r2SCAN meta-GGA predicts that the (01$\bar{1}$3) face of Cs$_3$AgI$_2$ (cesium silver iodide) (space group P$\bar{3}$m1) has a surface energy of 0.11 J/m².
r2SCAN+U predicts that CoRh$_3$O$_6$ (cobalt rhodium oxide) (space group R3m) has a formation energy per atom of -1.07 eV/atom.
r2SCAN+rVV10 predicts that Nb$_2$Te$_5$ (niobium telluride) (space group Cmcm) has a volume per atom of 28.5 Å3/atom.
r2SCAN+rVV10 predicts that In$_4$As$_2$Se$_3$ (space group Imm2) has a formation energy per atom of -0.52 eV/atom.
r2SCAN+rVV10 gives TiCu$_3$P$_2$ (titanium copper phosphide) (space group P4/mmm) a volume per atom of 12.8 Å3/atom.
r2SCAN meta-GGA predicts that WIr$_3$Si$_4$ (tungsten iridium silicide) (space group Pmc2$_1$) has a formation energy per atom of -0.51 eV/atom.
r2SCAN+rVV10 predicts that Bi$_2$SO$_5$ (space group Cc) has a total magnetic moment per atom of 0.00 μ_B/atom.
r2SCAN+rVV10 gives HfGeF$_8$ (space group Cmmm) a formation energy per atom of -3.28 eV/atom.
G0W0 with the Bethe-Salpeter equation (from r2SCAN) predicts that Rb4NaGeO3(NH)(NH2) (space group P-1) has a calculated G0W0+BSE optical gap of 3.58 eV, a lowest direct exciton energy (G0W0+BSE) of 3.58 eV and a calculated exciton binding energy included in the optical gap of 0.86 eV.
r2SCAN+rVV10 predicts that LaYNi2Te5 (space group P2/m) has a total magnetic moment per atom of 0.03 μ_B/atom.
HSE06 hybrid DFT predicts that MnGaAs$_2$O$_8$ (space group C2/c) has a formation energy per atom of -1.53 eV/atom.
r2SCAN+rVV10 predicts that CuPtSe$_2$ (copper platinum selenide) (space group P3m1) has a ρ of 8.94 g/cc, an energy relative to competing phases of 228 meV atom⁻¹, an atomization energy per atom of 4.03 eV/atom and a density of states at the Fermi energy of 0.45 per eV per atom.
r2SCAN meta-GGA gives FeInO$_3$ (iron indium oxide) (space group R3m) a B$_0$ of 186 GPa.
r2SCAN meta-GGA predicts that Ti$_2$SiO$_6$ (space group P$\bar{1}$) has a volume per atom of 11.4 Å3/atom.
r2SCAN+rVV10 gives BiGaO3 (space group Cm) a volume per atom of 12.8 Å3/atom.
r2SCAN meta-GGA predicts that Ba$_2$Mg$_3$O$_5$ (barium magnesium oxide) (space group Cmcm) has a formation energy per atom of -2.83 eV/atom.
r2SCAN meta-GGA predicts that the (101) face of Ti$_3$V$_2$N$_5$ (titanium vanadium nitride) (space group P2/c) has an electron work function of 2.99 eV.
r2SCAN meta-GGA gives intermetallic TiTaCr (space group P3m1) a maximum atomic magnetic moment μ$_{max}$ of 0.95 μ_B, a magnetisation μ$_{0M}$ of 0.01 T and a modulus of the electron spin polarization P(E$_F$) of 10 %.
r2SCAN+U gives Ni$_2$NbO$_5$ (nickel niobium oxide) (space group P$\bar{1}$) a maximum atomic magnetic moment μ$_{max}$ of 1.66 μ_B, a magnetisation μ$_{0M}$ of 0.41 T and an energy change from FM to the most stable non-FM ordering of 2 meV per magnetic atom.
r2SCAN+rVV10 predicts that BiSbSe$_4$ (space group I4$_1$/acd) has a volume per atom of 29.9 Å3/atom.
r2SCAN+rVV10 gives Cu$_2$AgAsO$_4$ (space group P$\bar{1}$) a volume per atom of 12.4 Å3/atom.
r2SCAN meta-GGA predicts that Sc$_3$AlCrN$_5$ (scandium aluminum chromium nitride) (space group R3m) has a calculated band-gap energy of 1.03 eV.
r2SCAN+U gives MnTiF6 (space group R-3) a B$_0$ of 13 GPa.
PBEsol+DMFT at 600 K with a fixed double counting, paramagnetic predicts that Y2Fe2GaGe2Si (space group P1) (double counting: fixed, bands: pbesol, kelvin: 600) has an energy gap from paramagnetic DMFT of 0.0 eV, a DMFT mass enhancement 1/Z of 2.30, a Sommerfeld coefficient γ per formula unit from DMFT of 47.7 mJ/(mol K²), a maximum persistent local magnetic moment along one axis in the paramagnetic state (DMFT) of 1.22 μ_B and a largest single-axis instantaneous local moment from dynamical mean-field theory of 2.07 μ_B.
r2SCAN+U predicts that Sr$_2$BiFeO$_6$ (strontium bismuth iron oxide) (space group P2$_1$/c) (gap: own, wavelength: 589, thickness: 500) has a calculated offset of the absorption edge above E$_g$ of 0.62 eV, a calculated E$_P$ at the smallest direct gap of 0.00 eV, a refractive index at 589 nm of 2.88 and a birefringence at 589 nm of 0.041.
r2SCAN meta-GGA gives Ga$_2$CoMnBaP (space group P4/nmm) a calculated band-gap energy of 0.00 eV.
r2SCAN meta-GGA predicts that La$_2$PdGe$_2$ (lanthanum palladium germanide) (space group I4$_1$md) has a maximum atomic magnetic moment μ$_{max}$ of 0.10 μ_B, a magnetisation μ$_{0M}$ of 0.02 T, a modulus of the electron spin polarization P(E$_F$) of 14 % and an energy change from FM to the most stable non-FM ordering of 20 meV per magnetic atom.
r2SCAN+U+rVV10 predicts that the (11-21) surface of FeMoCl6 (space group P-62m) (remark: may be polar) has a surface energy of 0.24 J/m².
r2SCAN+U predicts that RbCr2OsO6 (space group P6322) has a volume per atom of 15.6 Å3/atom.
r2SCAN+U gives CoTeO$_4$ (space group I4$_1$md) a maximum atomic magnetic moment μ$_{max}$ of 2.58 μ_B, a magnetisation μ$_{0M}$ of 0.00 T, a modulus of the electron spin polarization P(E$_F$) of 0.00 % and an energy change from FM to the most stable non-FM ordering of -15 meV per magnetic atom.
r2SCAN+rVV10 gives Mn$_2$VS$_4$ (manganese vanadium sulfide) (space group Cm) (remark: the magnetic order is undecided) a maximum atomic magnetic moment μ$_{max}$ of 3.97 μ_B, a magnetisation μ$_{0M}$ of 0.00 T and a modulus of the electron spin polarization P(E$_F$) of 0.00 %.
r2SCAN+U predicts that Mn$_4$O$_8$H$_3$ (space group Pm) has a maximum atomic magnetic moment μ$_{max}$ of 3.31 μ_B, a magnetisation μ$_{0M}$ of 0.00 T and an energy change from FM to the most stable non-FM ordering of -21 meV per magnetic atom.